At the r2SCAN+rVV10 level, a film of Ti (0001) on KCl (001) (rock salt type) (remark: this method failed a lab check: a work of adhesion's change between two substrates) shows a work of separation of 0.530 J/m², a work of adhesion (at most twice the metal's surface energy) of 0.532 J/m² and a contact angle of 141 degrees.
At the r2SCAN+rVV10 level, the HfS2 (0001)/CdCN2 (11-20) interface shows a work of separation of 0.350 J/m², a shortest distance across of 2.79 Å and an interface dipole of 0.272 eV.
At the r2SCAN+rVV10 with HSE06 band edges level, P-3m1 PtSe2(0001) on P-3m1 Ge2Sb2Te5(0001) (remark: this method failed a lab check: a barrier's change between two metals on one substrate) shows an electron barrier of 0.294 eV and a hole barrier of 0.0389 eV.
According to r2SCAN+rVV10 with HSE06 band edges, TlInTe2 (110) on top of hexagonal MoTe2 (0001) has a valence offset (film less substrate) of 0.541 eV and a conduction offset (film less substrate) of 0.246 eV.
At the r2SCAN+rVV10 with HSE06 band edges level, YCuO2 (11-22) covered by TiN (100) (remark: this method failed a lab check: a barrier's change between two metals on one substrate) shows an electron barrier of 1.14 eV and a hole barrier of 2.79 eV.
According to r2SCAN+rVV10 with HSE06 band edges, hexagonal MoTe2 (0001) covered by MnPt (110) (remark: this method failed a lab check: a barrier's change between two metals on one substrate) has an electron barrier of 0.323 eV and a hole barrier of 0.885 eV.
According to derived from HSE06 and from an estimate of the branch point (r2SCAN), CdSb-type ZnAs has a shifted height of the branch point above the conduction-band bottom of -0.877 eV.
According to r2SCAN+rVV10, a film of AgMg (110) on SrF2 (111) (fluorite type) has a spacing of 2.19 Å.
At the r2SCAN+rVV10 level, the HgCdTe2 (001) [zincblende (100)]/CdTe (100) interface shows a work of separation of 0.677 J/m², a shortest distance across of 2.82 Å and an interface dipole of -0.0560 eV.
At the HSE06+SOC level, AlAs/In0.5625Al0.4375As, strained to AlAs0.9375Sb0.0625 (001) shows an electron barrier from the first layer into the second of -0.134 eV, a hole barrier from the first layer into the second of -0.459 eV, a computed first layer's gap of 1.95 eV and a computed second layer's gap of 1.35 eV.
At the r2SCAN+rVV10 level, the Pb (111)/CaPtF6 (01-12) interface shows a shortest distance across of 2.35 Å and an interface dipole of -1.40 eV.
According to r2SCAN+rVV10, the CuBS2 (101)/MgTe2 (100) interface has a work of separation of 0.745 J/m², a shortest distance across of 2.45 Å and an interface dipole of 0.266 eV.
At the r2SCAN+rVV10 with HSE06 band edges level, Pbca HfO2(010) on P-1 HfZrO4(001) [baddeleyite (001)], fit 2 shows a valence offset (film less substrate) of -0.205 eV and a conduction offset (film less substrate) of 0.437 eV.
According to r2SCAN+rVV10 with HSE06 band edges, CdF2 (111) on top of Si (111), fit 3 has a valence offset (film less substrate) of -4.25 eV and a conduction offset (film less substrate) of -0.136 eV. In experiments on the interface of Si with CdF2, the conduction band offset is 0.6 eV (Si's edge is the higher, film, across a thin CaF2 layer on Si(111), XPS).
According to r2SCAN+rVV10, a film of AgMg (110) on Ti-terminated Ti2SnC (0001) (211 MAX type) has a work of separation of 3.12 J/m², a work of adhesion (at most twice the metal's surface energy) of 2.18 J/m², a contact angle of 0 degrees and a spacing of 2.42 Å.
According to r2SCAN+rVV10 with HSE06 band edges, a film of TiN (001) on LiF (001) (rock salt type) has an electron barrier of 4.40 eV.
At the a dielectric-dependent hybrid+SOC level, Ba0.5Pb0.5Ti0.75Ge0.25O3/CaSnO3, strained to BiAl0.25Sc0.75O3 (001) (remark: this method failed a lab check: barrier for electrons) shows an electron barrier from the first layer into the second of 0.668 eV.
At the r2SCAN+rVV10 with HSE06 band edges level, R-3m Ba3V2O8(0001) on Pn-3m Cu2O(111) shows a valence offset (film less substrate) of -2.43 eV and a conduction offset (film less substrate) of 0.960 eV.
According to r2SCAN, CoSr on amorphous HfO2 (remark: a learned potential made the glass) has a work function of the parted electrode of 2.59 eV and a unrelaxed work of separation of 2.42 J/m².
At the HSE06+SOC level, AlAs0.125Sb0.875/In0.125Al0.875Sb, strained to Al0.75Ga0.25Sb (001) shows an electron barrier from the first layer into the second of 0.0974 eV, a hole barrier from the first layer into the second of -0.123 eV, a computed first layer's gap of 1.44 eV and a computed second layer's gap of 1.42 eV.
At the r2SCAN level, Ti6Ga2O (titanium gallium oxide) [P-3m1] shows a net magnetic moment of 0.0 μB/atom.
At the r2SCAN+rVV10 level, the TaMoN (001)/t-ZrO2 (001) interface shows a shortest distance across of 2.09 Å and an interface dipole of -0.841 eV.
At the r2SCAN+rVV10 level, monolayer MoSSe (S side down) on Ta2Se shows a unrelaxed work of separation of 0.370 J/m², a spacing of 3.25 Å, a work function of the contact of 3.76 eV and a change of vacuum level on adding the sheet of 0.0680 eV.
At the r2SCAN level, BaMg3Ge2 (barium magnesium germanide) [C2/m] (remark: the crystal is unstable) shows an energy given off on taking up solid Al of 0.47 eV per Al atom.
At the r2SCAN+rVV10 level, P42/ncm AuBr(001) on F-43m AlP(110) shows a work of separation of 0.179 J/m², a shortest distance across of 3.32 Å and an interface dipole of -0.0613 eV.
At the r2SCAN+rVV10 level, the MgV2O6 (10-1)/WSe2 (0001) interface, fit 2 shows a work of separation of 0.316 J/m², a shortest distance across of 3.07 Å and an interface dipole of 0.287 eV.
At the r2SCAN+rVV10 with HSE06 band edges level, YNiSb (110) on top of AlInP2 (112) [zincblende (110)] shows a valence offset (film less substrate) of 0.967 eV and a conduction offset (film less substrate) of -0.819 eV.
At the r2SCAN+rVV10 level, In7GaP8 (indium gallium phosphide) [F-43m] shows a net magnetic moment of 0.0 μB/atom.
At the r2SCAN+rVV10 with HSE06 band edges level, Ba5Ta4O15 (0001) covered by Ti6O (0001) (remark: this method failed a lab check: a barrier's change between two metals on one substrate) shows an electron barrier of 0.432 eV and a hole barrier of 3.92 eV.
At the r2SCAN+rVV10 level, the Nb (110)/BaTiSi3O9 (0001) interface (remark: this method failed a lab check: work of separation) shows a work of separation of 2.25 J/m².
According to r2SCAN+rVV10, the CuGaS2 (101)/BaO2 (110) interface has a work of separation of 0.545 J/m², a shortest distance across of 1.89 Å and an interface dipole of 1.69 eV.
At the G₀W₀@r2SCAN level, In2Si2O7 [P21/c] shows a computed band gap by G0W0 of 5.73 eV.